Calculated properties

Q: What does vdW-DF3-opt2 give for Y4Zn4AlPb in P4/m (remark: doubtful: it includes the strain energy of another functional's geometry)?
A: The energy of mixing from Y2Zn2Pb and Y2Zn2Al in the P4/mbm structure is -11.90 meV/atom.